Simulation summary

BaSr3Mg8 in P3m1 was studied in r2SCAN, where its reflectivity (450 nm) equals 61 %, its reflectivity (550 nm) equals 62 %, its reflectivity (633 nm) equals 77 % and its reflectivity (650 nm) equals 78 %.